DFT results

formula	space group	system	functional	result	experimental value
Al<sub>3</sub>Hf<sub>3</sub>C<sub>5</sub>	P6<sub>3</sub>/mmc	sulfur dissolved at low concentration	r2SCAN	solution energy of S on the C site -0.55 eV; enthalpy of solution of S substituting for C at the solubility limit 1.67 eV; ΔV per S-for-C substitution 10.0 Å^3	-
Sr<sub>3</sub>Cs<sub>2</sub>Cl<sub>8</sub>	C2/m	-	r2SCAN+rVV10	formation energy from the elements -2.7 eV per atom	-
Sn<sub>4</sub>Cu<sub>3</sub>CaO<sub>12</sub>	Im-3	-	r2SCAN+U	formation energy from the elements -1.8 eV per atom	-
CsCl-type zirconium cobalt(221) surface	-	-	r2SCAN	E<sub>surf</sub> 2.2 J/m²	-
Cu<sub>3</sub>VSi<sub>8</sub>P<sub>12</sub>	P1	-	r2SCAN	magnetic moment 0.0 Bohr magnetons per atom	-
Ga<sub>23</sub>InZn<sub>24</sub>O<sub>24</sub>N<sub>24</sub>	Cm	-	r2SCAN	magnetic moment 0.0 Bohr magnetons per atom	-
Ru<sub>8</sub>Al<sub>7</sub>CuO<sub>32</sub>	P-1	-	r2SCAN	computed band-gap energy 0.0 eV	-
Zn<sub>3</sub>TeSe<sub>2</sub>	Cc	-	r2SCAN	magnetic moment 0.0 Bohr magnetons per atom	-
CdY<sub>2</sub>Te	Cmcm	-	r2SCAN	formation energy from the elements -1.0 eV per atom	-
Hf4BN3	Pm-3m	-	r2SCAN, quasi-harmonic to first order	mean linear thermal expansion coefficient at 300 K from r2SCAN 6.6 ppm/°C; mean α<sub>L</sub> (r²SCAN, 300–1000 K) 7.7 ppm/°C; r2SCAN-calculated mean Grüneisen constant at 300 K 1.81; isochoric temperature derivative of pressure at 300 K from r2SCAN 4.89 MPa/K	-
double perovskite MoMgBa<sub>2</sub>O<sub>6</sub>	-	-	r2SCAN+rVV10	D<sub>calc</sub> 6.21 g/cm³; energy above the lowest-energy combination of other phases -49 meV/atom; energy of cohesion 5.90 eV per atom	-
AlCdSbSe(11-20) surface	R3m	-	HSE06, as a correction to r2SCAN+rVV10	HSE06 ionisation potential (IP) 5.40 eV; HSE06 electron affinity 4.13 eV	-
Pd<sub>3</sub>Cs<sub>2</sub>Se<sub>4</sub>	Fmmm	-	r2SCAN+rVV10	formation energy from the elements -0.9 eV per atom	-
τ-Co<sub>23</sub>B<sub>6</sub>(111) surface	-	-	BEEF-vdW, on RPBE's structures	E<sub>ads</sub>(O) from BEEF-vdW -0.49 eV	-
defect chalcopyrite cadmium gallium telluride	I-4	-	HSE06	computed minimum direct band gap 1.95 eV; computed band gap with SOC 1.63 eV; D<sub>calc</sub> 5.49 g/cm³; energy above the lowest-energy combination of other phases -17 meV/atom	density 5.77 g/cm³ (defect chalcopyrite)
diphosphorus pentoxide (P<sub>2</sub>O<sub>5</sub>)	Fdd2	-	r2SCAN	computed band-gap energy 6.4 eV	P2O5 (amorphous): optical gap 8.6 eV (UV absorption edge)